First-principles data

Q: What does r2SCAN on HSE06 geometries give for the sulfur–gallium complex (SAs–GaAs) in zinc-blende GaAs in F-43m, cubic (charge 0, spin 1/2, about C1 symmetry, nucleus: As with 4 Ga at 2.45 to 2.51 Å, 3.95 Å from the atom with the most spin) (remark: sensitive to the k-mesh; the isotropic part lacks core polarization; in a test radical the isotropic part was over 25% off the all-electron value)?
A: The isotropic ⁷⁵As hyperfine coupling a is 68.9 MHz and the axial ⁷⁵As hyperfine coupling b (A∥ = a + 2b) is 22.9 MHz.

Q: What does PBEsol on HSE06 geometries give for the phosphorus–arsenic complex (PN–AsN) in wurtzite GaN (charge +1, spin 1/2, about C1 symmetry, nucleus: As with 4 Ga at 2.29 to 2.35 Å, part of the defect and with the most spin) (remark: the isotropic part lacks core polarization; in a test radical the isotropic part was over 25% off the all-electron value)?
A: The isotropic ⁷⁵As hyperfine coupling a is 104 MHz and the axial ⁷⁵As hyperfine coupling b (A∥ = a + 2b) is 110 MHz.